Calculated properties

At the HSE06 ΔSCF on r²SCAN+rVV10 geometries level, an I atom (in H2IO3Si; bonded to Si; accepting an H bond from O) of the adsorbed product of the step O-SiH2I* + O3 → O-SiHI(OOOH)* (earlier: SiH2I2 binds at O-H and loses I as HI) on α-cristobalite SiO2(101) surface with 4.9 single silanol groups per nm² (coverage 0.61 per nm²) (remark: not checked against measurements; the product may have lower forms) shows an I 3d5/2 BE shift (reference: I attached to Si in SiH2I2 vapor) of -0.09 eV.

According to PBEsol ΔSCF on r²SCAN+rVV10 geometries, an I atom (bonded to Si, and to Ti of the surface; one of 2 alike) of intact adsorbed SiH2I2 on clean (101) face of TiO2 in the anatase structure (coverage 0.86 per nm²) (remark: not checked against measurements; at best metastable, as a reacted form is lower) has an I 3d5/2 BE shift (reference: I attached to Si in SiH2I2 vapor) of -0.49 eV.